DFT results

## PoSbBr (P3m1), sheet, 4 layers
rVV10 results
remark: doubtful
work function Φ: 6.60 eV

## platinum selenide PtSe<sub>2</sub> (No. 166), point defect Bi<sub>Pt</sub>, 1 of 8 replaced
rVV10 results
substitution energy E<sub>sub</sub>: 1.00 eV

## calcium silver antimonide CaAgSb (No. 62)
DFT-PBEsol results
E<sub>f</sub>: -0.72 eV atom⁻¹

## hafnium zirconium carbide Hf<sub>3</sub>ZrC<sub>4</sub> (No. 123)
BEEF-vdW results
near-Fermi-level density of states (DOS, window half-width ≈ 0.4 eV): 0.144 states/eV per atom

## Nb-V-Ir-Au compound Nb<sub>3</sub>V<sub>3</sub>IrAu (No. 146)
DFT (r2SCAN) results
E<sub>f</sub>: -0.27 eV atom⁻¹

## manganese tin fluoride Mn<sub>2</sub>SnF<sub>6</sub> (No. 162)
DFT (r2SCAN) results
E<sub>f</sub>: -2.67 eV atom⁻¹

## titanium niobium aluminum carbide Ti<sub>3</sub>NbAl<sub>2</sub>C<sub>2</sub> (No. 156)
DFT (r2SCAN) results
a: 3.060 Å
unit-cell edge length c: 13.82 Å

## cesium rubidium niobium iodide CsRbNbI<sub>6</sub> (No. 216)
vdW-DF3-opt1 results
near-Fermi-level density of states (DOS, window half-width ≈ 0.4 eV): 0.719 states/eV per atom

## ZrRhAu (I4mm), (110) surface, 12.1 Å film
hybrid DFT (HSE06) results
near-Fermi-level density of states (DOS, window half-width ≈ 0.2 eV): 0.356 states/eV per atom

## Mo-Pt-Al compound Mo<sub>2</sub>PtAl<sub>9</sub> (No. 146)
HISS results
near-Fermi-level density of states (DOS, window half-width ≈ 0.4 eV): 0.288 states/eV per atom

## Mg-Ir-Rh-Al compound MgIrRhAl (No. 216), (110) facet, 8.5 Å thick film
HSE12s results
calculated bandgap energy: 0.00 eV

## Rb<sub>6</sub>Ag<sub>6</sub>SbSe<sub>17</sub> (No. 5)
DFT (r2SCAN) results
maximum atom-resolved spin moment: 0.292 μB